Calculated properties

r²SCAN run on Y2ZrRu [Imm2, no. 44] finished: field gradient Vzz (Zr) = 7.55 ×10²¹ V/m², field gradient's asymmetry (Zr) = 0.18, quadrupole coupling size (Zr) = 32.1 MHz, highest NQR line (Zr) = 9.58 MHz, field gradient Vzz (Ru) = -11.3 ×10²¹ V/m², field gradient's asymmetry (Ru) = 0.52
r2SCAN + SOC run on AgNbMoO6 [P-31c, no. 163] finished: valence spin splitting = 0.00 meV, valence spin splitting coefficient α = 0.00 eV Å, conduction spin splitting = 0.00 meV, conduction spin splitting coefficient α = 0.00 eV Å
r²SCAN run on TaIrB3 [Cmcm, no. 63] finished: bulk modulus = 329 GPa
r²SCAN run on MgPt5Zn2 [I4/mmm, no. 139] finished: permittivity at 633 nm (ε1) = -4.7, permittivity at 633 nm (ε2) = 31
r²SCAN run on Ta4Rh5Sb5 [I-4, no. 82] finished: mean Bader charge (Ta) = 1.45 e, mean Bader charge (Rh) = -1.15 e, mean Bader charge (Sb) = 0.00 e
r2SCAN+rVV10 run on AlPoCl [Pnnm, no. 58] finished: volume = 30.8 Å³/atom
r²SCAN run on Cm3Os2O10 [P-1] finished: net moment = 0.00 μB per formula unit
r2SCAN+rVV10 run on zinc phosphorus triselenide (Zn2P2Se6) [R-3, no. 148] finished: mean Bader basin volume (Zn) = 12.5 Å³, mean Bader basin volume (P) = 14.8 Å³, mean Bader basin volume (Se) = 28.8 Å³
r²SCAN run on La2CuCdAs2O2 [P-4m2, no. 115] finished: resistivity times mean free path along worst axis = 622 ×10⁻¹⁶ Ω m²
r²SCAN run on CsLi4NbO5 [P-1, no. 2] finished: r2SCAN gap without the coupling = 4.21 eV
HSE06 run on C7H5CaNO5 [P2_1/c, no. 14] finished: calculated band gap = 5.12 eV
r²SCAN run on Hf2AlSn [P2_1/m, no. 11] finished: states at the Fermi level per eV per atom of its element (Hf 5d) = 0.73, states at the Fermi level per eV per atom of its element (Al 3p) = 0.098, states at the Fermi level per eV per atom of its element (Sn 5s) = 0.007, states at the Fermi level per eV per atom of its element (Sn 5p) = 0.086
r²SCAN run on Fe6IrGe [P4/mmm, no. 123] (remark: metallic, and in good metals electrons carry most of the heat) finished: bulk over shear modulus = 2.55, longitudinal sound speed = 5.03 km/s, transverse sound speed = 2.55 km/s, mean sound speed = 2.86 km/s, Debye temperature = 366 K, minimum lattice thermal conductivity = 1.0 W/(m K)
r²SCAN run on Zr4Mo2Sn3C3 [C2/c] finished: states at the Fermi level = 0.52 per eV per atom
r2SCAN+rVV10 run on RbAg2AsS4 [I-42m, no. 121] finished: electron effective mass = 0.27 m_e
r2SCAN+rVV10 run on La3AuN [Cmcm] finished: formation energy = -0.99 eV/atom